Simulation summary

crystal, case, method, silver–amine nitrogen bond length [Å], Ag–OH bond length [Å]
aqueous [Ag(NH2OH)(OH)] complex, "linear, singlet, ligand bound by 1 amine N, protonated at O on N; ligand, in any protonation state: hydroxylamine", B3LYP-D4/C-PCM with no outer waters, 2.152, 2.068